Calculated properties

r²SCAN shifted to the HSE06 gap run on NaCm(SeO4)2 (space group P-1, #2) finished: refractive index at 589 nm (at 21° from c) = 1.76, refractive index at 589 nm (at 8° from b) = 1.76, refractive index at 589 nm (at 16° from a) = 1.81
r²SCAN+rVV10 shifted to the HSE06 gap run on CsNaMg2As2 (space group P4mm, #99) finished: refractive index at 589 nm (across c) = 2.94, refractive index at 589 nm (along c) = 3.23
r²SCAN+rVV10 shifted to the HSE06 gap run on Rb3Y2ScTe6 (space group C2/m, #12) finished: refractive index at 589 nm (perpendicular to the ab plane) = 2.56, refractive index at 589 nm (along b) = 2.85, refractive index at 589 nm (along a) = 2.85
r²SCAN+U+rVV10 shifted to the HSE06 gap run on CsFeInCl6 (space group C2, #5) finished: refractive index at 589 nm (at 16° from c) = 1.72, refractive index at 589 nm (along b) = 1.73, refractive index at 589 nm (at 17° from a) = 1.74